First-principles data

r2SCAN+rVV10 run on La3PbO (space group Pm-3m), (100) surface finished: surface energy γ = 0.96 J/m²
DFT (r2SCAN) run on As3 Ga1 Ge1 Zn1(310) surface (space group P222₁, orthorhombic) finished: surface energy γ = 0.76 J/m²
DFT (r2SCAN) run on Na2Ti3O7-type Li₂Ti₃O₇ finished: self-trapped electron level depth = 1.20 eV, stabilization energy due to electron self-trapping = 0.43 eV, Ti-centered electron polaron level depth = 1.20 eV
r2SCANh run on Ba24 Ge7 O40 P1 (space group I4̄m2, tetragonal) finished: E_f = -2.75 eV per atom
DFT-PBEsol run on Ni1 Rh1 Sb6 (space group C2/m, monoclinic) finished: mass density = 7.65 g cm⁻³, energy relative to competing phases = 20 meV per atom, N(E_F) = 0.38 per eV per atom
the study of a defect in DD-RSH-CAM (with r2SCAN's lattice and size correction) run on Ag3AsS4 (space group Pmn21), interstitial H finished: acceptor charge transition level (CTL) of the defect above E_V in DD-RSH-CAM = 1.36 eV, deepest defect level from the nearest band edge (DD-RSH-CAM) = 0.87 eV, E_C − E_D of interstitial hydrogen (DD-RSH-CAM) = 0.87 eV, DD-RSH-CAM formation energy of H_i⁺ at the VBM referenced to H₂ gas = -0.05 eV
r2SCAN+rVV10, against HSE06's band edges run on Cd5 Se4 Te1 (space group P3m1, trigonal), interstitial H atom finished: acceptor CTL w.r.t. VBM = 0.84 eV, H⁺ interstitial formation energy at the valence band edge = 1.27 eV
the study of a defect (r2SCAN, against HSE06's band edges) run on Al14 O33 Sr12 (space group I4̄, tetragonal), interstitial Se atom finished: E_form (mid-gap Fermi level, growth conditions favoring the defect) = 0.16 eV, midgap interstitial formation energy E_form relative to the elemental phase = -0.45 eV
r2SCAN+rVV10 run on Bi2 In1 S4 (space group R3̄m, rhombohedral) finished: rigidity modulus = 14 GPa, E-modulus = 36 GPa
r2SCAN+rVV10 run on Ag1 F12 Sb2 (space group P1̄, triclinic) (remark: the magnetic order is undecided) finished: maximum magnetic moment on an individual atom = 0.62 μB, μ_0M = 0.00 T, E(lowest non-FM order) − E(FM) = 0.0 meV per magnetic atom
DFT (r2SCAN) run on Cu4 Er1 P2 (space group P4₂/mnm, tetragonal) finished: mass density = 8.30 g cm⁻³, energy relative to competing phases = -6 meV per atom, N(E_F) = 0.22 per eV per atom
DFT (r2SCAN) run on Ba2 O6 Se1 Sr1 (space group Fm3̄m, cubic) finished: mass density = 6.07 g cm⁻³, energy relative to competing phases = -46 meV per atom, cohesive energy E_c = 4.86 eV per atom
r2SCAN+rVV10 run on Zn3MnS4 (space group P3m1) finished: cell volume per atom = 19.8 Å^3/atom
DFT (r2SCAN) run on Ba2Sn3S8 (space group Pc) finished: stabilization energy due to electron self-trapping = 0.57 eV, self-trapped electron level depth = 1.73 eV, electron self-trapping energy at a metal or metalloid site = 0.57 eV
DFT (r2SCAN) run on AgSbTeO6 (space group P-31c) finished: calculated bandgap energy = 0.70 eV
derived from HSE06, and from the study of doping limits (r2SCAN+rVV10, against HSE06's band edges) run on S4 Sb2 Sr1 (space group P2₁/c, monoclinic) finished: width of the Fermi-level window between the doping limits = 1.13 eV
DFT (r2SCAN) run on Ti4PdCu (space group Cmmm), (100) surface finished: work function φ = 3.92 eV
DFT (r2SCAN) run on Li3 Na1 O4 Si1(100) surface (space group I4/m, tetragonal) finished: surface energy γ = 0.93 J/m²
hybrid DFT (HSE06) run on Li2MgSiO4 (space group Pc) finished: calculated smallest valence-to-conduction band separation at the same k-point = 7.10 eV
DFT (r2SCAN) run on Ba1 K3 Nb4 O12 (space group Im3̄m, cubic) finished: E_f = -2.88 eV per atom
HSE06, as a correction to r2SCAN run on Sc6WO12 (space group R-3), (0001) surface finished: HSE06 electron affinity = 2.98 eV, ionization potential from the HSE06 hybrid functional = 7.77 eV
RPBE run on Cu3 Si1 Y2(102) surface (space group Pmm2, orthorhombic) (remark: on the Cu side of (102), next to Y) finished: dissociative adsorption barrier of gas-phase H₂ (RPBE) = 0.144 eV, RPBE transition-state energy for H₂ dissociation = 0.14 eV
hybrid DFT (HSE06) run on F1 Mg1 Na1 O4 S1 (space group C2/c, monoclinic) finished: calculated bandgap energy = 7.88 eV
HSE06+D3 run on In16 S48 Sc15 Ti1 (space group P1, triclinic) finished: cell volume per atom = 22.2 Å^3/atom
DFT (r2SCAN) run on σ-Nb₂Pt finished: calculated bandgap energy = 0.00 eV [lab value: band gap = 0 eV (a metal, no gap)]
hybrid DFT (HSE06) run on Ca1 La4 O13 Si3 (space group P6₃, hexagonal) finished: calculated smallest valence-to-conduction band separation at the same k-point = 6.49 eV
DFT (r2SCAN) run on F6 Li1 Na1 Ti1 (space group P3̄1c, trigonal) finished: total magnetic moment per atom = 0.00 μB per atom
DD-r2SCANH with spin-orbit coupling run on N1 P3 Sr6 (space group R3̄c, rhombohedral) finished: calculated bandgap energy = 0.96 eV
hybrid DFT (HSE06) run on Mg1 O2 Zn1 (space group R3̄m, rhombohedral) finished: total magnetic moment per atom = 0.00 μB per atom
HSEsol run on NaCu7In8Te16 (space group I-4) finished: cell volume per atom = 30.2 Å^3/atom
the study of a defect (r2SCAN, against HSE06's band edges) run on brookite TiO₂ (space group Pbca, orthorhombic), interstitial N atom finished: E_form (mid-gap Fermi level, growth conditions favoring the defect) = 4.89 eV, midgap interstitial formation energy E_form relative to the elemental phase = 3.86 eV
r2SCAN+U run on NbMoO4 (space group Cmmm) finished: E_f = -2.58 eV per atom